Y3Rh2B2N3 [I4/mmm] was studied in r2SCAN, where its electronic DOS at the Fermi energy equals 0.26 per eV per atom.